Q: What does DD-r2SCAN give for the (Ta(Hf) + Nᵢ) complex in monoclinic hafnia (most stable geometry for each charge state) (remark: the pair may not be bound; not checked against measurements)?
A: The lowest principal value of the elastic dipole (positive if it expands the crystal) (charge +2, Fermi level at the valence band top) is -9.1 eV, the middle principal value of the elastic dipole (positive if it expands the crystal) (charge +2, Fermi level at the valence band top) is 2.2 eV and the highest principal value of the elastic dipole (positive if it expands the crystal) (charge +2, Fermi level at the valence band top) is 4.8 eV.

Q: What does DD-r2SCAN give for the (Ga(Si) + Oᵢ) complex in 4H-silicon carbide (most stable geometry for each charge state) (remark: the pair may not be bound; not checked against measurements)?
A: The lowest principal value of the elastic dipole (positive if it expands the crystal) (charge -1, Fermi level at the valence band top) is 12.3 eV, the middle principal value of the elastic dipole (positive if it expands the crystal) (charge -1, Fermi level at the valence band top) is 13.2 eV and the highest principal value of the elastic dipole (positive if it expands the crystal) (charge -1, Fermi level at the valence band top) is 38.6 eV.

Q: What does r2SCAN give for Hf on La's site next to interstitial O in hexagonal La2O3 (P-3m1) (in its lowest form at each charge) (remark: the supercell may bias an open shell's anisotropy; not checked against measurements)?
A: The lowest principal value of the elastic dipole (positive if it expands the crystal) (charge +2, Fermi level at the valence band top) is -3.3 eV, the middle principal value of the elastic dipole (positive if it expands the crystal) (charge +2, Fermi level at the valence band top) is 1.9 eV and the highest principal value of the elastic dipole (positive if it expands the crystal) (charge +2, Fermi level at the valence band top) is 10.1 eV.

Task: estimate the DD-r2SCAN result for the (N(O) + O(N)) complex in sinoite (disilicon dinitride oxide) (most stable geometry for each charge state) (remark: not checked against measurements).
Answer: lowest principal value of the elastic dipole (positive if it expands the crystal) (charge 0) -3.4 eV, middle principal value of the elastic dipole (positive if it expands the crystal) (charge 0) -2.8 eV and highest principal value of the elastic dipole (positive if it expands the crystal) (charge 0) 6.2 eV

Q: What does r2SCAN give for Si on Al's site next to Zn on Al's site in α-Al2O3 (R-3c) (in its lowest form at each charge) (remark: the supercell may bias an open shell's anisotropy; not checked against measurements)?
A: The lowest principal value of the elastic dipole (positive if it expands the crystal) (charge +1, Fermi level at the valence band top) is -2.2 eV, the middle principal value of the elastic dipole (positive if it expands the crystal) (charge +1, Fermi level at the valence band top) is 1.3 eV and the highest principal value of the elastic dipole (positive if it expands the crystal) (charge +1, Fermi level at the valence band top) is 8.6 eV.

Task: estimate the HSE06 result for Ag on In's site in zinc-blende InP (F-43m) (in its lowest form at each charge).
Answer: lowest principal value of the elastic dipole (positive if it expands the crystal) (charge -1, Fermi level at the valence band top) -6.0 eV, middle principal value of the elastic dipole (positive if it expands the crystal) (charge -1, Fermi level at the valence band top) 0.0 eV and highest principal value of the elastic dipole (positive if it expands the crystal) (charge -1, Fermi level at the valence band top) 0.0 eV

Q: What does r2SCAN give for the (Mg(Ga) + V(As)) complex in zinc-blende gallium arsenide (No. 216) (most stable geometry for each charge state)?
A: The lowest principal value of the elastic dipole (positive if it expands the crystal) (charge -1, Fermi level at the valence band top) is -10.6 eV, the middle principal value of the elastic dipole (positive if it expands the crystal) (charge -1, Fermi level at the valence band top) is -10.5 eV and the highest principal value of the elastic dipole (positive if it expands the crystal) (charge -1, Fermi level at the valence band top) is -2.1 eV.

Q: What does r2SCAN give for the point defect Tc(Sn) in rutile tin dioxide (most stable geometry for each charge state) (remark: the supercell may bias an open shell's anisotropy; not checked against measurements)?
A: The lowest principal value of the elastic dipole (positive if it expands the crystal) (charge +2, Fermi level at the valence band top) is -10.3 eV, the middle principal value of the elastic dipole (positive if it expands the crystal) (charge +2, Fermi level at the valence band top) is -5.0 eV and the highest principal value of the elastic dipole (positive if it expands the crystal) (charge +2, Fermi level at the valence band top) is -3.7 eV.

Task: estimate the HSE06 result for Ga on Mg's site next to Li on Mg's site in MgO (Fm-3m) (in its lowest form at each charge) (remark: the pair may not be bound; not checked against measurements).
Answer: lowest principal value of the elastic dipole (positive if it expands the crystal) (charge -2, Fermi level at the valence band top) 16.3 eV, middle principal value of the elastic dipole (positive if it expands the crystal) (charge -2, Fermi level at the valence band top) 17.2 eV and highest principal value of the elastic dipole (positive if it expands the crystal) (charge -2, Fermi level at the valence band top) 17.9 eV

Q: What does DD-r2SCAN give for the (Si(Y) + Zr(Y)) complex in cubic yttria (No. 206) (most stable geometry for each charge state) (remark: the supercell may bias an open shell's anisotropy; not checked against measurements)?
A: The lowest principal value of the elastic dipole (positive if it expands the crystal) (charge -1, Fermi level at the valence band top) is -9.4 eV, the middle principal value of the elastic dipole (positive if it expands the crystal) (charge -1, Fermi level at the valence band top) is 3.0 eV and the highest principal value of the elastic dipole (positive if it expands the crystal) (charge -1, Fermi level at the valence band top) is 4.8 eV.

Q: What does HSE06 give for the (F(O) + V(O)) complex in zircon-type ZrSiO₄ (most stable geometry for each charge state) (remark: not checked against measurements)?
A: The lowest principal value of the elastic dipole (positive if it expands the crystal) (charge -1, Fermi level at the valence band top) is -3.0 eV, the middle principal value of the elastic dipole (positive if it expands the crystal) (charge -1, Fermi level at the valence band top) is -1.7 eV and the highest principal value of the elastic dipole (positive if it expands the crystal) (charge -1, Fermi level at the valence band top) is 5.0 eV.

Task: estimate the HSE06 result for Cd on Ga's site next to a vacancy of Ga in zinc-blende GaP (F-43m) (in its lowest form at each charge) (remark: the pair may not be bound; not checked against measurements).
Answer: lowest principal value of the elastic dipole (positive if it expands the crystal) (charge -3, Fermi level at the valence band top) -9.0 eV, middle principal value of the elastic dipole (positive if it expands the crystal) (charge -3, Fermi level at the valence band top) 1.1 eV and highest principal value of the elastic dipole (positive if it expands the crystal) (charge -3, Fermi level at the valence band top) 1.4 eV

Task: estimate the DD-r2SCAN result for the (In(Si) + Te(Si)) complex in diamond cubic silicon (most stable geometry for each charge state).
Answer: lowest principal value of the elastic dipole (positive if it expands the crystal) (charge +1, Fermi level at the valence band top) 13.4 eV, middle principal value of the elastic dipole (positive if it expands the crystal) (charge +1, Fermi level at the valence band top) 15.5 eV and highest principal value of the elastic dipole (positive if it expands the crystal) (charge +1, Fermi level at the valence band top) 15.5 eV

Q: What does r2SCAN give for the (V(Cd) + Hᵢ) complex in zinc-blende cadmium telluride (most stable geometry for each charge state) (remark: not checked against measurements)?
A: The lowest principal value of the elastic dipole (positive if it expands the crystal) (charge +1, Fermi level at the valence band top) is -0.4 eV, the middle principal value of the elastic dipole (positive if it expands the crystal) (charge +1, Fermi level at the valence band top) is 2.1 eV and the highest principal value of the elastic dipole (positive if it expands the crystal) (charge +1, Fermi level at the valence band top) is 4.8 eV.

Task: estimate the r2SCAN result for a Zn atom occupying a B lattice site next to a vacant B site in BN (F-43m) (in the lowest form on its migration path) (remark: the pair may not be bound; not checked against measurements).
Answer: lowest principal value of the elastic dipole (positive if it expands the crystal) (charge -4, Fermi level at the valence band top) 35.0 eV, middle principal value of the elastic dipole (positive if it expands the crystal) (charge -4, Fermi level at the valence band top) 35.2 eV and highest principal value of the elastic dipole (positive if it expands the crystal) (charge -4, Fermi level at the valence band top) 36.4 eV

Q: What does r2SCAN give for the (F(O) + La(Hf)) complex in hafnon (hafnium silicate) (most stable geometry for each charge state) (remark: not checked against measurements)?
A: The lowest principal value of the elastic dipole (positive if it expands the crystal) (charge 0) is 23.8 eV, the middle principal value of the elastic dipole (positive if it expands the crystal) (charge 0) is 25.7 eV and the highest principal value of the elastic dipole (positive if it expands the crystal) (charge 0) is 28.5 eV.

Q: What does DD-r2SCAN give for the (Ge(Ga) + Zn(Ga)) complex in β-gallium(III) oxide (No. 12) (most stable geometry for each charge state) (remark: not checked against measurements)?
A: The lowest principal value of the elastic dipole (positive if it expands the crystal) (charge 0) is 1.5 eV, the middle principal value of the elastic dipole (positive if it expands the crystal) (charge 0) is 1.8 eV and the highest principal value of the elastic dipole (positive if it expands the crystal) (charge 0) is 1.9 eV.

Task: estimate the HSE06 result for the (Ca(Zr) + V(O)) complex in monoclinic zirconium dioxide (most stable geometry for each charge state) (remark: not checked against measurements).
Answer: lowest principal value of the elastic dipole (positive if it expands the crystal) (charge -2, Fermi level at the valence band top) 3.0 eV, middle principal value of the elastic dipole (positive if it expands the crystal) (charge -2, Fermi level at the valence band top) 6.3 eV and highest principal value of the elastic dipole (positive if it expands the crystal) (charge -2, Fermi level at the valence band top) 13.6 eV

Q: What does r2SCAN give for the (As(N) + Cd(Ga)) complex in wurtzite gallium nitride (most stable geometry for each charge state) (remark: not checked against measurements)?
A: The lowest principal value of the elastic dipole (positive if it expands the crystal) (charge 0) is 22.1 eV, the middle principal value of the elastic dipole (positive if it expands the crystal) (charge 0) is 32.0 eV and the highest principal value of the elastic dipole (positive if it expands the crystal) (charge 0) is 33.2 eV.

Task: estimate the DD-r2SCAN result for Mg on Si's site next to Si on N's site in β-Si3N4 (P63/m) (in its lowest form at each charge) (remark: not checked against measurements).
Answer: lowest principal value of the elastic dipole (positive if it expands the crystal) (charge +1, Fermi level at the valence band top) -5.8 eV, middle principal value of the elastic dipole (positive if it expands the crystal) (charge +1, Fermi level at the valence band top) 4.0 eV and highest principal value of the elastic dipole (positive if it expands the crystal) (charge +1, Fermi level at the valence band top) 13.4 eV

Task: estimate the r2SCAN result for Si on As's site next to a vacancy of B in cubic BAs (F-43m) (in its lowest form at each charge) (remark: not checked against measurements).
Answer: lowest principal value of the elastic dipole (positive if it expands the crystal) (charge -2, Fermi level at the valence band top) -16.2 eV, middle principal value of the elastic dipole (positive if it expands the crystal) (charge -2, Fermi level at the valence band top) 2.4 eV and highest principal value of the elastic dipole (positive if it expands the crystal) (charge -2, Fermi level at the valence band top) 2.4 eV

Task: estimate the DD-r2SCAN result for the (As(Ge) + Bi(Ge)) complex in germanium-I (most stable geometry for each charge state).
Answer: lowest principal value of the elastic dipole (positive if it expands the crystal) (charge 0) 6.4 eV, middle principal value of the elastic dipole (positive if it expands the crystal) (charge 0) 6.4 eV and highest principal value of the elastic dipole (positive if it expands the crystal) (charge 0) 11.2 eV

Q: What does DD-r2SCAN give for the (Al(Sc) + V(O)) complex in cubic scandia (most stable geometry for each charge state) (remark: not checked against measurements)?
A: The lowest principal value of the elastic dipole (positive if it expands the crystal) (charge 0) is -11.2 eV, the middle principal value of the elastic dipole (positive if it expands the crystal) (charge 0) is -8.4 eV and the highest principal value of the elastic dipole (positive if it expands the crystal) (charge 0) is -8.0 eV.

Q: What does DD-r2SCAN give for La on Zr's site next to Ta on Hf's site in HfZrO4 (Pc) (an ordered alloy, in its lowest form at each charge) (remark: the supercell may bias an open shell's anisotropy; not checked against measurements)?
A: The lowest principal value of the elastic dipole (positive if it expands the crystal) (charge -1, Fermi level at the valence band top) is 11.8 eV, the middle principal value of the elastic dipole (positive if it expands the crystal) (charge -1, Fermi level at the valence band top) is 18.3 eV and the highest principal value of the elastic dipole (positive if it expands the crystal) (charge -1, Fermi level at the valence band top) is 23.3 eV.

Task: estimate the DD-r2SCAN result for interstitial N in Cu2O (Pn-3m) (in the lowest form on its migration path) (remark: a rival form or path lies close; the supercell may bias an open shell's anisotropy; not checked against measurements).
Answer: lowest principal value of the elastic dipole (positive if it expands the crystal) (charge +1, Fermi level at the valence band top) 0.9 eV, middle principal value of the elastic dipole (positive if it expands the crystal) (charge +1, Fermi level at the valence band top) 1.4 eV and highest principal value of the elastic dipole (positive if it expands the crystal) (charge +1, Fermi level at the valence band top) 3.6 eV

Task: estimate the r2SCAN result for the (Ca(Al) + S(N)) complex in wurtzite aluminum nitride (No. 186) (most stable geometry for each charge state) (remark: the pair may not be bound; not checked against measurements).
Answer: lowest principal value of the elastic dipole (positive if it expands the crystal) (charge +2, Fermi level at the valence band top) 27.5 eV, middle principal value of the elastic dipole (positive if it expands the crystal) (charge +2, Fermi level at the valence band top) 27.5 eV and highest principal value of the elastic dipole (positive if it expands the crystal) (charge +2, Fermi level at the valence band top) 39.4 eV

Task: estimate the HSE06 result for the point defect Au(Ga) in CuAu-type GaInAs₂ (ordered alloy, ground-state structure in each charge state) (remark: the spin is unsure; not checked against measurements).
Answer: lowest principal value of the elastic dipole (positive if it expands the crystal) (charge 0) -5.4 eV, middle principal value of the elastic dipole (positive if it expands the crystal) (charge 0) 3.9 eV and highest principal value of the elastic dipole (positive if it expands the crystal) (charge 0) 3.9 eV

Task: estimate the PBEsol result for the point defect Coᵢ in rutile germania (most stable configuration on the diffusion path) (remark: a rival form or path lies close; not checked against measurements).
Answer: lowest principal value of the elastic dipole (positive if it expands the crystal) (charge +3, Fermi level at the valence band top) 10.3 eV, middle principal value of the elastic dipole (positive if it expands the crystal) (charge +3, Fermi level at the valence band top) 13.7 eV and highest principal value of the elastic dipole (positive if it expands the crystal) (charge +3, Fermi level at the valence band top) 32.4 eV